Simulation summary

- HfZrSe₄ (space group C2/m), isolated sheet, 2-layer stack: PBEsol calculated smallest direct gap 0.245 eV
- GeSi₂N₄ (space group R3m), neutral missing N atom (v_N) (site 3 of 4), supercell size: 28 atoms, reference: pure elements: r2SCAN (remark: doubtful: it includes the strain energy of another functional's geometry) formation energy 5.81 eV
- RuSbAs (space group Pmn2₁), neutral missing Sb atom (v_Sb), biaxially strained by -1% in the (010) plane (ordered-cell indices), supercell of 24 atoms, chemical potentials of the pure elements: PBE formation energy 2.44 eV
- CdPbSSe (space group R3m), neutral S antisite on the Pb site (S_Pb), supercell size: 28 atoms, reference: pure elements: AM05 formation energy 2.33 eV
- MoVTe4 (space group P-6m2): SCAN density of states within about 0.4 eV of the Fermi level 0.202 states/eV per atom, spin polarisation near the Fermi level 23.13 %, largest spin moment on one atom 1.231 μB
- Sb₂Se₂Te (space group R3m): PET-MAD-S 1.6+D3(BJ) (machine-learned potential) formation energy -0.25 eV/atom
- Si₃As₄ (space group P-43m): r2SCAN bulk modulus 66 GPa
- GaNbO₄ (space group C2/m), (110) face, 10.8 Å slab: HSE06@PBE calculated smallest direct gap 5.463 eV